Crystal  Space group  Case  Functional  Remark  Result
TiS3  -  neutral Ti_S defect (4-fold site) in a sheet, 32 atoms per supercell  GGA-PBEsol  doubtful: the moment doesn't fit the electron count, so bands are partly filled on this k-mesh  theoretical gap between filled and empty levels 0.000 eV
GaIn2N3  P31m  neutral V_N defect (next to 1 Ga and 3 In), 36 atoms per supercell  HSE06  -  theoretical widest gap near the Fermi level 1.915 eV; theoretical gap between filled and empty levels 0.000 eV
TaTiB3  Cmcm  neutral V_Ta defect, pure-element reservoirs, 50-atom supercell  TM  doubtful: it includes the strain energy of another functional's geometry  defect formation energy 5.33 eV
ordered Sn0.125Si0.875  I-42m  Ga_Sn defect, 1 out of 4  WC  doubtful: it includes the strain energy of another functional's geometry  substitution energy 0.19 eV
MgHg6Te7  Cm  neutral Hg interstitial, 42-atom cell, from the pure elements  LDA  doubtful: it includes the strain energy of another functional's geometry  defect formation energy 1.01 eV
Ga2CoBa  P21/m  -  HISS  -  theoretical band gap 0.00 eV
MgHg2ZnTe4  R3m  (11-20) surface, 9.0 Å film  r²SCAN+D4  doubtful: it includes the strain energy of another functional's geometry  surface energy 0.29 J/m2
La4Ni3Pb4  R3  K substituting for La (7-fold site), 1 in 12  HSE06  -  substitution energy 1.63 eV
Ba2YAg3Bi4  P-4m2  neutral Ag vacancy (5-fold site), 30-atom cell, from the pure elements  GGA-PBEsol  -  defect formation energy -0.21 eV
(101)-oriented RhCaAsF surface  P4/nmm  10.8 Å thin film  SOGGA  -  density of states within about 0.2 eV of the Fermi level 0.236 states/eV per atom
monoclinic VLaO4  -  Ru_V defect, 1 out of 4  TM  -  theoretical gap between filled and empty levels 0.471 eV
CrSbSe3  Pnma  Sn substituting for Sb, 1 in 8  r²SCAN  -  net spin moment of the cell 23 μB; largest spin moment on one atom 3.057 μB
Ga2Cs2AsPO  Cm  -  OFR2  -  volume 25.1 Å³/atom
ordered InP0.75Sb0.25  P1  Sn_In defect (site 1 of 8), 1 out of 16  GGA-PBEsol  doubtful  net spin moment of the cell 0.340 μB; largest spin moment on one atom 0.050 μB
(10-10)-oriented Ag7Au2 surface  P-62m  13.7 Å thin film  r²SCAN+SOC  -  work function 4.51 eV
Al6PAs3Sb2  Pm  neutral V_Sb defect (site 2 of 2), pure-element reservoirs, 24-atom supercell  GGA-PBEsol  -  defect formation energy 3.03 eV
W3NbS3Se5  P3m1  -  GFN1-xTB (tight binding)  -  density of states within about 0.4 eV of the Fermi level 0.370 states/eV per atom
PtNbGe  P-6m2  -  r²SCAN  -  volume 16.0 Å³/atom
Zn6NbZr  P4/mmm  Mg_Zn defect (next to 4 Nb and 8 Zn), 1 out of 24  BEEF-vdW  -  substitution energy 0.35 eV
(010)-oriented ZnRb2AsH surface  P21/m  8.4 Å thin film  GGA-PBEsol  -  electron affinity 1.38 eV
Al2Pu  Fd-3m  neutral V_Al defect, 24 atoms per supercell  B3PW91  doubtful  net spin moment of the cell 0.000 μB; largest spin moment on one atom 5.059 μB
Y2Rh3Au  R-3m  neutral Y vacancy, 24-atom cell  HSE06  -  density of states within about 0.4 eV of the Fermi level 0.568 states/eV per atom
AlBaGe  P63/mmc  neutral V_Ge defect, 48 atoms per supercell  r²SCAN  -  mean outward shift of the defect site's first shell of neighbours -0.056 Å; largest shift of a host atom 0.122 Å
Zr2Si  I4/mcm  Li substituting for Si, 1 in 8  HSE06  -  substitution energy 3.74 eV
(10-11)-oriented RhIr2 surface  P-3m1  11.0 Å thin film  HSE06  -  density of states within about 0.2 eV of the Fermi level 0.879 states/eV per atom
CoPuC2  Amm2  -  HSE06  -  net moment 1.25 μB/atom
Pt4TiSe10  P-3m1  Ga_Pt defect (site 1 of 2), 1 out of 12  rVV10  -  substitution energy -0.20 eV
GeSi3C3Sn  Amm2  (010) surface, 6.9 Å film  r²SCAN+SOC  -  surface energy 1.59 J/m2
Ga7P2As2Sb3  Cm  neutral V_Ga defect (site 6 of 7), pure-element reservoirs, 42-atom supercell  HSE06  doubtful: it includes the strain energy of another functional's geometry  defect formation energy 2.38 eV
(100)-oriented SnNi2Zr2 surface  P42/mnm  14.0 Å thin film  HSEsol  doubtful: it includes the strain energy of another functional's geometry  surface energy 2.18 J/m2
CaLi2Br4  C2/m  -  HSE06  -  theoretical band gap 5.93 eV
ordered TaWS3.5Se0.5  Cm  P_S defect (site 7 of 7), 1 out of 21  r²SCAN+D3(BJ)  -  lattice constant a 15.46 Å; lattice constant b 3.265 Å; lattice constant c 11.32 Å; mean distance from the doped site to its 3 nearest neighbours 2.417 Å; change in volume per atom -0.158 %